Simulation summary

Q: What does HSE06 give for GaNi2Y2 (Immm, orthorhombic) (structure optimized with r2SCAN, axes chosen so that c > b > a)?
A: The resistivity–mean free path product for transport along a, constant-λ approximation is 10.8 ×10⁻¹⁶ Ω m², the resistivity–mean free path product for transport along b, constant-λ approximation is 32.5 ×10⁻¹⁶ Ω m², the ρλ along the c axis at constant λ is 14.4 ×10⁻¹⁶ Ω m² and the resistivity × mean free path (constant MFP, based on direction-averaged conductivity) is 15.6 ×10⁻¹⁶ Ω m².

Task: estimate the HISS result for the point defect O_i in 4H-SiC (P63mc, hexagonal) (M_tot = 1 μ_B at q = +1, M_tot = 0 μ_B at q = 0, metastable state at q = 0) (remark: from an extrapolated curve; such values missed their lab check).
Answer: Franck–Condon relaxation energy in charge state +1 after a vertical transition from charge state 0 1.50 eV and Huang–Rhys factor S for relaxation in charge state +1 from the geometry of charge state 0 32